Calculated properties

| formula | symmetry | theory | 450 nm reflectance [%] | 550 nm reflectance [%] | 633 nm reflectance [%] | 650 nm reflectance [%] |
|---|---|---|---|---|---|---|
| Sn2Zn4La3 | C2/m, #12 | r2SCAN | 44 | 51 | 51 | 51 |
| In3Pd2Sr | Cmcm, #63 | r2SCAN | 54 | 55 | 59 | 58 |
| AuY2O2 | I4/mmm, #139 | r2SCAN | 19 | 9 | 46 | 47 |
| Au8Pd4Ba | I4/mmm, #139 | r2SCAN | 46 | 50 | 54 | 55 |
| Zn3AgSc2 | Fmmm, #69 | r2SCAN | 46 | 48 | 61 | 62 |
| La6Ge2Te3S | C2/m | r2SCAN+rVV10 | 30 | 29 | 28 | 29 |
| Ga5CoEr | P4/mmm, #123 | r2SCAN | 62 | 53 | 51 | 52 |
| RbPtPb | C2/m | r2SCAN | 47 | 42 | 43 | 44 |
| Ga3Zn4AuBa2 | P-4m2, #115 | r2SCAN | 53 | 60 | 63 | 63 |
| NbRu6In5 | Cmmm | r2SCAN | 53 | 50 | 48 | 47 |
| Ru3Hf3GeSi2 | P-62m, #189 | r2SCAN | 51 | 51 | 50 | 49 |
| Ga5CuSc6 | Cmmm, #65 | r2SCAN | 51 | 55 | 57 | 57 |
| GaPtZr6 | Pm-3, #200 | r2SCAN | 56 | 70 | 73 | 72 |
| RuTa3 | Pm-3n, #223 | r2SCAN | 67 | 64 | 61 | 61 |
| NaCl-type AmS | - | r2SCAN | 20 | 26 | 32 | 33 |
| Ga2WHf2 | P4/mbm, #127 | r2SCAN | 45 | 42 | 38 | 38 |
| Sn3Ga3In | R-3, #148 | r2SCAN | 82 | 83 | 83 | 83 |
| Bi2Ga2Ca | R-3m, #166 | r2SCAN+rVV10 | 49 | 50 | 47 | 46 |
| MgPt4 | Imma | r2SCAN | 65 | 67 | 70 | 71 |
| Zn7Ca2 | R-3m, #166 | r2SCAN | 64 | 62 | 70 | 71 |
| Mg2HfIr3 | Cmmm | r2SCAN | 47 | 53 | 58 | 59 |
| Ga3RuLa | Pm-3m, #221 | r2SCAN | 50 | 54 | 53 | 52 |
| Y2Pt9Bi | P4/mmm | r2SCAN | 61 | 54 | 54 | 54 |
| Zn2NiHf | Cmcm, #63 | r2SCAN | 56 | 53 | 55 | 55 |